Calculated properties

AlN, complex of an Al-site vacancy and a Sc substitutional on Al, charge 0, spin 3/2, about Cs symmetry, nucleus: Al with 4 N at 1.88 to 1.89 Å, 1.89 Å from the atom with the most spin, mean of 2 alike
functional: DFT-HSE06
²⁷Al quadrupolar coupling constant: 3.22 MHz
ηQ: 0.55
Voronoi atomic spin population ρ: 0.004 electrons
integrated s spin density inside the atomic PAW sphere: -0.003 electrons
integrated p spin density inside the atomic PAW sphere: -0.003 electrons
integrated d spin density inside the atomic PAW sphere: 0.005 electrons

sapphire (Al2O3), complex of a Zr substitutional on Al and a Cl substitutional on O, charge 0, spin 1, about C1 symmetry, nucleus: Al with 6 O at 1.85 to 2.01 Å, 3.47 Å from the atom with the most spin
functional: DD-PBE0 on HSE06 geometries
remark: the ground state is unsure
²⁷Al quadrupolar coupling constant: -6.31 MHz
Voronoi atomic spin population ρ: 0.005 electrons